{"compound": "Ba6PtAu2Zn", "space_group": "#146", "system": "neutral Au monovacancy (next to 6 Ba and 1 Pt), 30-atom cell, from the pure elements", "method": "AM05", "remark": "doubtful: it includes the strain energy of another functional's geometry", "E_f [eV]": 1.1}